Calculated properties

## wurtzite GaN [P63mc], Cd on Ga's site next to interstitial Be, charge +1, atom: Cd with 4 N at 2.17 to 2.30 Å, part of the defect
r2SCAN results
ground-state q_Bader(Cd): 1.01 e

## zinc-blende CdTe, tellurium monovacancy complexed with phosphorus at the tellurium position, q = +1
r2SCAN results
atoms-in-molecules (AIM) charge of one cadmium atom 2.0 Å from the defect's center: 0.56 e
q_Bader(Cd) averaged over 2 atoms 3.4 Å from the defect center: 0.61 e
q_Bader(Te) averaged over 2 atoms 4.0 Å from the defect center: -0.58 e
q_Bader(Cd) averaged over 2 atoms 4.2 Å from the defect center: 0.56 e
atoms-in-molecules (AIM) charge of one cadmium atom 4.7 Å from the defect's center: 0.60 e
atoms-in-molecules (AIM) charge of one tellurium atom 5.2 Å from the defect's center: -0.59 e